According to HISS, a regular Si–O bond near the interface of a HfO₂/SiO₂/Si₀.₇₅Ge₀.₂₅(001) stack (Si₀.₇₅Ge₀.₂₅ strained to Si) (0.5 Å into the amorphous SiO2 from interface 1, the upper (001) face of Si0.75Ge0.25 against SiO2, total charge 0, reaction: Si-O + NH3 → Si-NH2 + H-O) (remark: one path at one site in one model; the molecule starts bonded to another atom; may include a change elsewhere in the stack; not checked against measurements) has an EIS relative to neutral site + NH₃(g) of -1.82 eV.
According to PBEsol ΔSCF on r2SCAN+rVV10 geometries, an Al atom (in C2H6Al; bonded to 2 C, and to 2 Si and 2 Ti of the surface) of reacted AlHMe2 (split into C2H6Al (on Si and Ti) and H (on Si and Ti)) on bare TiSi₂ (001) substrate (C54 phase) (θ = 0.64 nm⁻²) (remark: its lab check passed, but had no case like this; the thin slab distorts; the surface is metastable, as it has a lower form; its calibration, in a metal, may not carry over; other products may be lower) has an Al 2p3/2 core-level binding energy relative to EF (calibrated against one experimental peak) of 72.62 eV.
At the r2SCAN level, lutetium at the hafnium position paired with lutetium at the hafnium position in baddeleyite-type HfO₂ (M_tot = 1 μ_B at q = +1, M_tot = 0 μ_B at q = 0) (remark: one charge would lose its carrier to a band; the host also self-traps holes; such energies were too low in their lab check) shows a vertical hole photoionization energy of the defect in charge state +1 of 0.75 eV.
At the r2SCAN + T-matrix and Boltzmann transport level, cerium at the gallium position in monoclinic Ga₂O₃ (direction-averaged, octahedral Ga position, defect charge +1, N_defect = 1 x 10^20 cm^-3, carrier scattering of phonons omitted) (remark: this method missed its lab check on dopants that give free carriers; the defect's scattering is probably a little low; probably a little high, from the phonon mesh) shows a relative reduction in κph (300 K) of 30 % and an added lattice thermal resistivity Δ(1/κL) at room temperature of 23 m K/kW.
At the r2SCAN level, InGaZnO4 (R3m) with Ce on 11.1% of the In sites (1.4×10²¹ cm⁻³) (crystal with Ga and Zn in separate layers, periodic array of neutral dopants, at the undoped r2SCAN lattice, no spin-orbit coupling) (remark: the same calculation in HSE06 missed its lab check; dopant states pin the Fermi level, so the carrier count is an estimate) shows a rigid-band optical mass m*_opt along c of the undoped crystal at matched electron density of 0.350 m0 and a free-carrier optical mass for light polarized perpendicular to c (rigid-band host, equal electron concentration) of 0.350 m0.
According to rev-vdW-DF2, the band of the Hf-O stretch of O bonded to Hf and O (mixed with the bend of OH bonded to Hf and Si; 2 modes per cell) at the reacting site after the step O-HfCl3* + H2O2 → O-HfCl2(OOH)* + HCl (earlier: HfCl4 binds at O-H and loses Cl as HCl) on (101)-oriented alpha-cristobalite SiO₂ with 4.9 Q3 Si-OH surface sites per nm² (cell area 1.6 nm²) (remark: the product may have lower forms) has a mean internuclear distance r of the bonds taking part in the stretch of 2.058 Å.
At the r2SCAN level, an O atom (bonded to 1 In and 2 Ga; 3.23 Å from the defect) at interstitial H (charge +1; as a hydroxyl; nearest metals Ga at 2.5 Å, In at 2.7 Å, In at 2.8 Å, Ga at 3.1 Å and In at 3.1 Å) in a-In-Ga-O (cation ratio In:Ga = 2:1) (remark: such values missed their lab check; a learned potential made the glass; includes a lasting rearrangement of the glass) shows a ¹⁷O NMR quadrupolar coupling parameter C_Q of 5.05 MHz and a ηQ of 0.75.
According to r2SCAN, an O atom (bonded to 1 In and 3 Zn; 3.96 Å from the defect) at interstitial H (charge +1; as a hydroxyl; nearest metals Ga at 2.4 Å, In at 2.5 Å, In at 2.5 Å, Zn at 2.7 Å and Ga at 2.9 Å) in amorphous phase of In-Ga-Zn-O with 1:3:2 cation stoichiometry (remark: not checked against measurements; a learned potential made the glass; without the cell's charged background, about 0.2 eV higher per unit of positive charge; with the core hole its sign may differ) has an initial-state O 1s binding energy relative to the average for oxygen in the defect-free film of 0.14 eV and an initial-state ΔBE(O 1s) vs. the same atom without the defect of 0.50 eV.
At the PBE0-D3(BJ)/SMD//B3LYP-D4 level, the aqueous cleavage of the Si-O bond of Si(OH)2-O in the ring Si(OH)2O(Si(OH)2O)2 (a cluster model of strained SiO2) by water (helped by H3PO4) (with 3 extra explicit water molecules and 1 M etchant, via an associative route) (remark: this method missed its lab check) shows a Gibbs free energy of association of the separated reactants into the reactant complex at 25 °C of -6.0 kJ mol⁻¹ and a Gibbs energy ΔG of the post-reactive complex relative to the reactants at infinite separation (25 °C) of 12.7 kJ mol⁻¹.
According to PBEsol ΔSCF on HSE06 geometries, a Si atom (bonded to 1 O at 1.76 Å and 3 C at 1.81 Å; 0.0 Å from the defect's centre; 0.6 Å into the 4H-SiC from the interface) at a Si dangling bond (backed by three C) (charge +1; 0.6 Å into the 4H-SiC from the interface) in a stack of SiO₂/4H-SiC(11̄00) (remark: atoms' shifts narrowly missed their lab check; one small model of the interface; the frozen core made Si's shifts 12% too large in test molecules) has a Si 2p CLS vs. the mean BE inside defect-free 4H-SiC of 1.54 eV, a ΔE_init(Si 2p) relative to the mean binding energy inside defect-free 4H-SiC of 1.37 eV and a final-state (FS) part of the silicon 2p photoemission line shift from the interior average of the 4H-SiC in the absence of the defect of 0.17 eV.
According to r2SCAN, substitutional Y on the Al site at a mixed-type threading dislocation with b = a + c in AlN (P6₃mc) (Burgers vector b = 1/3⟨11-23⟩, ξ ∥ [0001], glide plane (11̄00), most stable core structure found, defect spacing of 10.0 Å along the dislocation line) (remark: not checked against measurements) has a (0/-1) transition level above the bulk valence band maximum for the defect at the dislocation core of 3.14 eV.
According to LDA, polar Pca2₁ ZrO₂ with cation-site fractions of 3.12% Mg and 6.25% Ta (fully relaxed, one Zr₂₉Ta₂MgO₆₄ SQS, uniform shift-across (SA) switching path through Pbcm, O passing through the cation planes) (remark: not checked against measurements) has a ΔEsw (switching barrier) of 129.5 meV per formula unit, an energy of the switched state relative to the initial state, with the dopant sites unchanged of -0.7 meV per formula unit and a switched charge density along c divided by two (Ps) of 66.9 μC/cm2.
According to r2SCAN+rVV10 on r2SCAN geometries, a single interstitial Ag atom in a-Al₃O₃N (EF at midgap) (remark: not checked against measurements; a learned potential made the glass) has a minimum-energy charge state q of 1 e.
At the finite-field PBEsol level, those unreacted Ge-H bonds that were held in place (1 per cell) around the step GeH3* → GeH* + H2(g) (at the two atoms of one dimer (Ge-GeH3 and Ge-H)) on Si(001)-2×1 with adsorbed H on all spectator sites (cell area 2.4 nm²) (remark: not checked against measurements; each bond is taken as a local mode) shows a ΣI_IR of their stretches (before the step, E ∥ surface normal) of 18 km/mol.
According to rev-vdW-DF2, the reaction IrCl(CO)3* → IrCl(CO)2* + CO* on Ir(111) precovered with 5.8 CO per nm² (1.03 nm² cell) (remark: the layer rearranges into a higher form than its reference, and a lower one may exist) has a breaking Ir-C bond distance at the TS of 2.66 Å, an imaginary frequency of the transition state (magnitude, rigid slab) of 101 cm-1, a net charge on the adsorbate at the saddle point (Bader partitioning) of -0.40 e and a change in forward activation energy on including zero-point energy of -0.01 eV.
At the r2SCAN+rVV10 level, Hf₀.₅Zr₀.₅O₂ in the tetragonal P42/nmc structure with Ba replacing 6.25% of the cations, charge-balanced by vacancies on 3.12% of the O sites (on a (111) polar-phase template at +2% epitaxial strain, in its own energetically favored orientation, one Hf₁₅Zr₁₅Ba₂O₆₂ quasirandom configuration) (remark: the tetragonal cell is distorted, and is tetragonal only on average) shows a mean biaxial stress (tension positive) of 4.9 GPa.
According to harmonic transition-state theory on RPBE//rev-vdW-DF2, the reaction of adsorbed Al(N(CH₃)₂)2 with adsorbed RuF₅ to give adsorbed Al(N(CH₃)₂)2F and RuF₄ on the Al/Ru-terminated (110) surface of RuAl (remark: a lower path, on which other bonds change too, may exist) has a 200 °C forward rate constant per site at unit coverages, log10(k/s⁻¹) of 7.0, a 300 °C forward rate constant per site at unit coverages, log10(k/s⁻¹) of 8.1, a 400 °C forward rate constant per site at unit coverages, log10(k/s⁻¹) of 8.8 and a log10 of the reverse reaction rate per site in s⁻¹ at unit coverages and 300 °C of -9.8.
At the r2SCAN level, an O atom (bonded to 4 In; 3.15 Å from the defect) at interstitial H (charge -1; as H on metal; nearest metals In at 1.9 Å, In at 2.0 Å, In at 2.6 Å, In at 3.2 Å and In at 3.5 Å) in amorphous In-Zn oxide (In:Zn = 1:1) (remark: such values missed their lab check; a learned potential made the glass; usually not the lowest form at this charge) shows a ¹⁷O NMR quadrupolar coupling parameter C_Q of -1.97 MHz and a ηQ of 0.50.
At the DD-r2SCAN + one-dimensional multiphonon theory with HSE06 coupling level, cobalt at the indium position in cubic In₂O₃ (In sublattice position coordinated by 6 O atoms, mean separation 2.18 Å, total spin magnetization 1 μB (charge state +1), 2 μB (charge state 0), metastable state of the 0 defect) (remark: a lower electronic state was found; from an extrapolated curve; other routes probably dominate; depends on where the coupling is taken; such values missed their lab check badly, and real capture can be far faster) shows an electron-capture cross section of the +1 charge state at room temperature, direct multiphonon process of 2e-17 cm².
According to HSE06-D3//r2SCAN+rVV10, CO adsorbed on chlorinated α-Al₂O₃(0001) bearing 5.1 terminal Cl and 5.1 bridging OH per nm² (non-dissociative adsorption, θ = 0.73 nm⁻²) (remark: not checked against measurements) has an energy of adsorption, negative when adsorption is favorable of -0.27 eV.
At the HISS level, a nitrogen self-interstitial paired with scandium at the gallium position in α-GaN (M_tot = 1 μ_B at q = 0, M_tot = 0 μ_B at q = -1) shows a ΔQ (0/-1) of 3.51 amu^½ Å and a maximum ionic displacement between the 0 and -1 charge states of 0.57 Å.
According to RPBE//rev-vdW-DF2, AlH(Me-amd) adsorbed on Al/Cu-terminated η2-CuAl(001) (axes b < c < a) (Me-amd: N,N'-dimethylacetamidinate) (remark: the same calculation in rev-vdW-DF2 missed its lab check) has an E_form using solid Al and CH₄, NH₃ and H₂ gases as references of 4.07 eV.
At the RPBE on r2SCAN geometries level, Ni₃Si (Pm3̄m) shows a formation enthalpy of -0.43 eV per atom. When it is measured, the formation enthalpy is -148.5 kJ/mol (L12).
At the HSE06 on r2SCAN geometries level, the nearest metal to an H on metal at an O vacancy holding one H (charge -1; with two electrons trapped on metals) in amorphous In-Ga oxide (In:Ga = 1:1) (remark: such values missed their lab check; a learned potential made the glass; some sites may ionize in a larger cell; some sites aren't minima in HSE06; some sites include a lasting rearrangement of the glass; most sites are probably less stable than at charge +1) shows a gallium-71 quadrupolar coupling magnitude C_Q averaged across 18 sites where the atom is gallium of 20.5 MHz, a minimum absolute ⁷¹Ga quadrupolar coupling constant C_Q among 18 sites where that atom is Ga of 8.9 MHz, a maximum absolute ⁷¹Ga quadrupolar coupling constant C_Q among 18 sites where that atom is Ga of 34.5 MHz, a 1σ variability of the ⁷¹Ga QCC magnitude (C_Q) among 18 Ga sites of 8.0 MHz, an average magnitude of ⁷¹Ga C_Q in GaO_3H_1 environments (14 sites) of 21.4 MHz and an average magnitude of ⁷¹Ga C_Q in GaO_4H_1 environments (4 sites) of 17.4 MHz.